First-principles data

With r2SCAN, we obtain for magnesium cadmium zinc telluride (MgCd$_{2}$ZnTe$_{4}$) (#160) (R3m site ordering, fraction of unlike pairs = 10%) an energy relative to the R3m ordering with 40% unlike pairs of 0.719 meV/atom.

Calculations on MgHg2ZnTe4 (R3m) (R3m order with 20% unlike pairs) with PBEsol+D3 (remark: doubtful: it includes the strain energy of another functional's geometry) yield an energy relative to the R3m ordering with 40% unlike pairs of -0.213 meV/atom.